Calculated properties

rev-vdW-DF2 gives N on B's site in free-standing monolayer h-BN (remark: such values missed their lab check) a transition level above valence band (+1/0) of 0.51 eV, a transition level relative to the vacuum level (+1/0) of -5.47 eV, a transition level above valence band (0/-1) of 4.74 eV and a transition level relative to the vacuum level (0/-1) of -1.23 eV.